{"formula": "monoclinic lanthanum yttrium oxide (La₃YO₆)", "sg": "Cm", "xc": "BLYP+D3(BJ)-ATM", "remark": "doubtful", "harmonic average of the effective mass of holes over crystal directions [mₑ]": 2.234}
{"formula": "monoclinic Ge₃SiO₈", "sg": "P2/m", "case": "-1% biaxial strain parallel to (100)", "xc": "DFT-r2SCAN", "harmonic average of the effective mass of holes over crystal directions [mₑ]": 1.310, "energy relative to the unstrained structure [meV/atom]": 2.873, "average in-plane stress (tensile positive) [GPa]": -4.742}